DFT results

compound & symmetry & case & expt. & theory & remark & result \\
\hline
SrZn2Al2 & - & slab model of the (100) surface, ~8 Å thick, indexed on the ordered crystal's axes, outermost Al replaced by Si & - & r²SCAN & - & work function φ 3.65 eV \\
Fe3Pt & P63/mmc & - & Fe3Pt (Cu3Au (L1_2) type, ordered, Pm-3m): saturation moment per atom 2.2 μB (extrapolated to 0 K, magnetization) & r²SCAN & - & magnetic moment per atom 2.31 μ_B/atom \\
A15 Nb3Al & Pm-3n & Lu substituting for Nb, 8.33% Lu & - & r²SCAN & - & cell length a 5.236 Å; mean dopant–neighbour distance over the 14 closest atoms 3.099 Å; per-atom volume change ΔV/V_0 2.998 % \\
BaAl2Ti2O8 & P-3 & Si(Al) center, 1/4 substitution & - & r²SCAN & - & cell length a 5.529 Å; length of lattice vector c 7.987 Å; mean dopant–neighbour distance over the 4 closest atoms 1.634 Å; per-atom volume change ΔV/V_0 -0.576 % \\
ScIn2S4 & Imma & Va(In)× center (4-fold site), 28-atom host supercell & - & rMS-RPBEl & - & density of states N(E) averaged over approximately E_F ± 0.4 eV 0.189 states/eV per atom \\
MgPd3O6 & Cmmm & Na substituting for Mg, 1 in 4 & - & r²SCAN & - & cell length a 7.120 Å; unit-cell parameter b 9.978 Å; length of lattice vector c 3.102 Å; mean dopant–neighbour distance over the 8 closest atoms 2.383 Å; per-atom volume change ΔV/V_0 0.564 % \\
Y5PtSe4 & Fmmm & S(Se) center (site 1 of 2), 1/12 substitution & - & BEEF-vdW & - & density of states N(E) averaged over approximately E_F ± 0.4 eV 0.564 states/eV per atom \\
TiCrAlC & P-6m2 & Va(C)× center, 32-atom host supercell & - & r²SCAN & - & average displacement of first-nearest-neighbor atoms away from the defect site 0.030 Å; maximum atomic displacement in the host lattice 0.068 Å \\
ScAgSe2 & P-3m1 & - & ScAgSe2 (orthorhombic, AgErSe2 type, P212121): density 5.33 g/cm³ (X-ray density) & r²SCAN & - & cell length a 3.899 Å; length of lattice vector c 6.626 Å; crystal density 5.915 g/cm3; mean nearest-neighbor separation 2.762 Å; mean separation ⟨d⟩ between selenium and its 6 closest neighbors 2.797 Å \\
ordered Rh3Mg2In0.5Ga0.5 & I4/mmm & - & - & HSE & - & theoretical electronic band gap 0.00 eV \\
Rb2VAs2 & Ibam & Bi substituting for V, 1 in 6 & - & HISS & - & theoretical occupied-unoccupied gap 0.737 eV; total magnetic moment per cell 4 μB; largest on-site spin moment 1.765 μB \\
alpha-HoSF & - & (100) surface plane, t_film = 3.7 Å & - & HSE & - & E_vac − E_CBM 2.97 eV \\
La5Ru3Al2 & I213 & Fe substituting for Ru, 1 in 12 & - & PBE0 & doubtful & theoretical max. energy gap near E_F 0.570 eV; theoretical occupied-unoccupied gap 0.570 eV \\
ordered In0.25Ga0.75As0.5Sb0.5 & Cm & - & - & PET-OMat-S (machine-learned potential) & - & VRH shear modulus G 27.66 GPa; modulus of elasticity (Hill average) 69.28 GPa; frequency of the highest optical mode at Γ in the computed cell 221.2 cm^-1; ν_VRH 0.252; Vickers hardness H_V from an empirical formula 4.177 GPa; isotropic aggregate V_P 3.992 km/s \\
MgZr3 & R-3m & (10-10) surface plane, t_film = 9.1 Å & - & GGA-PBEsol & - & work function φ 3.68 eV \\
Ca2AgGa3Ge4 & P-4m2 & Cu(Ag) center, Cu doping level: 25% & - & GGA-PBEsol & - & density of states N(E) averaged over approximately E_F ± 0.4 eV 0.301 states/eV per atom \\